Simulation summary

rev-vdW-DF2 predicts that the band of the rock of CH3 bonded to N (mixed with the bend of NH bonded to Hf and N; the lower in wavenumber of 2 such; one mode per cell) at the reacting site after the step O-HfCl3* + Me2NNH2 → O-HfCl2(NHNMe2)* + HCl (earlier: HfCl4 binds at O-H and loses Cl as HCl) on OH-terminated α-cristobalite SiO2(101) with 4.9 single Si-OH groups per nm² (1.6 nm² cell) (remark: such values missed their lab check in r2SCAN+rVV10; the product may have lower forms) has a band position (harmonic approximation) of 1117 1/cm.
RPBE//r²SCAN+rVV10 gives N/Ru(10-10) with 4.4 N atoms nm⁻² adsorbed on the originally clean surface (0.92 nm² cell) (remark: r2SCAN+rVV10 missed its lab check on level shifts; r2SCAN+rVV10's magnetism here may be an artefact) a work function (WF) of 5.17 eV and a change in work function from the unmodified surface of 0.61 eV.